DFT results

* Se3 Sn2 Ta1 Te5 V1 (Pm, monoclinic): vdW-DF-cx (remark: doubtful: it includes the strain energy of another functional's geometry) energy of mixing from VSn2TaSe8 and VSn2TaTe8 in the P2/m structure 8.043 meV/atom
* RhZn7 (Fm-3m), neutral Zn vacancy (next to 2 Rh and 10 Zn), 32-atom cell: LDA density of states within about 0.4 eV of the Fermi level 0.365 states/eV per atom
* MgZr (P4/nmm), (001) surface, 9.5 Å film: vdW-DF3-opt1 density of states within about 0.2 eV of the Fermi level 1.420 states/eV per atom
* Pb5 Se7 Sn2 (C2/m, monoclinic), (001) face, 9.5 Å thick: r²SCAN ionization energy 4.67 eV
* MgCd3O4 (Cmmm): PBE0-1/3 calculated widest gap near the Fermi level 2.777 eV, calculated gap between filled and empty levels 2.777 eV
* Al1 As1 Ga4 P4 (I-4m2, tetragonal), (100) face, 7.8 Å thick: HSE06 ionization energy 5.75 eV
* MgScGa (P63/mmc), (10-10) surface, 4.1 Å film: MACE-MPA-0 (machine-learned potential) surface energy 1.28 J/m2
* MgHg4STe4 (I-4m2), (100) surface, 9.1 Å film: PBEsol+D3 electron affinity 4.33 eV